| Compound | Space group | System | Theory | Remark | Density of states within about 0.4 eV of the Fermi level [states/eV per atom] |
|---|---|---|---|---|---|
| ThNi2 | Fd-3m | neutral Th vacancy, 24-atom cell | DFT-PBEsol | - | 0.739 |
| ordered Ta0.5Nb0.5N | P-6m2 | Hf incorporated on the Ta sublattice, 1 out of 9 | DFT-r2SCAN | - | 0.208 |
| Ta2Nb2CN3 | P3m1 | - | DFT-PBEsol | - | 0.328 |
| 6R-calcium disilicide | - | Al incorporated on the Si sublattice (site 1 of 2), 1 out of 16 | DFT-PBEsol | - | 0.197 |
| Hf2ZrTiN4 | I4/mmm | C incorporated on the N sublattice (next to 2 Hf, 2 Ti and 2 Zr), 1 out of 16 | DFT-PBE | - | 0.346 |
| ordered Sn0.25Si0.25Ge0.5 | R3m | Ga incorporated on the Sn sublattice, 1 out of 7 | DFT-PBE | - | 0.119 |
| TaTi2C2Si | P3m1 | Ga incorporated on the Si sublattice (next to 6 Ti), with 25% gallium | DFT (LDA) | - | 0.341 |
| Ti3W3C5 | Cm | - | DFT (LDA) | - | 0.353 |
| caesium superoxide (CsO2) | I4/mmm | neutral C interstitial defect, -2% biaxial strain in the (001) plane, 24-atom supercell | DFT (LDA) | - | 0.792 |
| SnSi2Ge3 | P3m1 | neutral Si vacancy (site 2 of 2), 24-atom cell | DFT-PBE | - | 0.237 |
| LaCu2 | P6/mmm | neutral La-site vacancy, cell size N_atoms = 36 | DFT-PBEsol | - | 0.645 |
| HfWO4 | Pc | - | DFT-PBEsol | - | 0.337 |
| ordered PtGe0.25Si0.75 | Pm | Ag incorporated on the Pt sublattice (site 3 of 4), 1 out of 16 | DFT-PBE | - | 0.273 |
| ZrP | Fm-3m | neutral Zr vacancy, 32-atom cell | DFT-r2SCAN | - | 0.432 |
| Li2AuAlAs2 | R3m | - | DFT-r2SCAN | - | 0.095 |
| LiAuCuIn | F-43m | - | PBE+D4 | - | 0.272 |
| WGe2 | I4/mmm | neutral W vacancy, 27-atom cell | revTPSS | - | 0.244 |
| ordered CuS0.5Se0.5 | P3m1 | Sb incorporated on the Se sublattice (site 3 of 3), with 11.1% antimony | DFT-PBE | - | 0.360 |
| TaMoS4 | P-6m2 | As incorporated on the S sublattice (next to 3 Ta), with 2.78% arsenic | PBE+D3(BJ) | - | 0.323 |
| W2Mo3C5 | P-6m2 | - | DFT-PBEsol | - | 0.201 |
| tantalum disulphide (TaS2) | - | Nb incorporated on the Ta sublattice in a sheet, with 8.33% niobium | DFT-PBEsol | - | 0.435 |
| HfMoN2 | P3m1 | Zr substituting for Hf, 1 in 9 | DFT-r2SCAN | - | 0.516 |
| W3ReS8 | Pmm2 | Cl substituting for S (site 4 of 4), 12.5% Cl | PBE+D3(BJ) | - | 0.186 |
| SrAg2Sn2 | I4/mmm | - | DFT (LDA) | - | 0.333 |
| Ge3C | C2/m | Sb substituting for Ge (4-fold site), 3.33% Sb | DFT-PBE | - | 0.131 |
| TaMnRuAl | F-43m | Cu incorporated on the Mn sublattice, with 25% copper | DFT-PBEsol | doubtful | 0.557 |
| ordered Ta0.5Nb0.5C | P4/mmm | neutral Nb-site vacancy, cell size N_atoms = 32 | DFT-PBE | - | 0.328 |
| Si5Ge4Sn | R3m | Sb substituting for Ge (next to 4 Si), 8.33% Sb | DFT-PBEsol | - | 0.184 |
| ZrRe2 | P63/mmc | neutral Zr vacancy, 36-atom cell | DFT-PBEsol | doubtful: the average over energy may be far from the value at the Fermi level itself, and can even change the other way | 0.864 |
| α-tin(II) oxide | - | Ga incorporated on the Sn sublattice, 1 out of 16 | DFT-r2SCAN | - | 0.084 |
| tantalum monophosphide (TaP) | P-6m2 | Te incorporated on the P sublattice, doped with 5.56% tellurium and biaxially strained by -1.2% in the (0001) plane | DFT-PBE | doubtful: the k-mesh, or the interpolation on it, may be too coarse | 0.168 |
| FeB-type TiSi | Pnma | Ta substituting for Ti, 25% Ta | r²SCAN+SOC | doubtful: the average over energy may be far from the value at the Fermi level itself, and can even change the other way | 0.423 |